Calculated properties

With DD-PBE0, we obtain for a single Cl-for-O substitution in an amorphous oxide with cation composition In:Ga:Zn = 1:1:2 (O site originally coordinated by two Zn (1.94, 2.00 Å), one In (2.12 Å) and one Ga (2.14 Å)) (remark: a learned potential made the glass; not checked against measurements; one site in one model; includes a lasting rearrangement of the glass) a Fermi level, counted upwards from the conduction band minimum, at which the ion takes two electrons and parts into a neutral O vacancy and a distant ion (charge +1) of -0.08 eV.